{"formula": "Y2Cu3Ga5", "sg": "Ibam", "xc": "r2SCAN, Reuss's bound at 300 K", "bulk modulus in the Reuss approximation at T = 300 K from the r2SCAN meta-GGA [GPa]": 94.8}
{"formula": "Zr3O", "sg": "R32", "xc": "r2SCAN, Reuss's bound at 300 K", "bulk modulus in the Reuss approximation at T = 300 K from the r2SCAN meta-GGA [GPa]": 135.9}